Calculated properties

According to PBEsol on HSE06 geometries, the model's 160 C atoms bonded to four C in the diamond in a stack of SiO2 on diamond(111) (remark: atoms' shifts narrowly missed their lab check; one small model of the interface) has a mean initial-state C 1s binding-energy shift (relative to the mean line inside the diamond) of -0.07 eV, a lowest initial-state C 1s binding-energy shift (relative to the mean line inside the diamond) of -0.47 eV and a highest initial-state C 1s binding-energy shift (relative to the mean line inside the diamond) of 0.15 eV.

According to PBEsol on HSE06 geometries, the model's 3 C atoms bonded to three Si and one O in the 4H-SiC in a stack of SiO2 on the polar faces of 4H-SiC (model 4) (remark: atoms' shifts narrowly missed their lab check; one small model of the interface) has a mean initial-state C 1s binding-energy shift (relative to the mean line inside the 4H-SiC) of 1.46 eV, a lowest initial-state C 1s binding-energy shift (relative to the mean line inside the 4H-SiC) of 1.27 eV and a highest initial-state C 1s binding-energy shift (relative to the mean line inside the 4H-SiC) of 1.64 eV.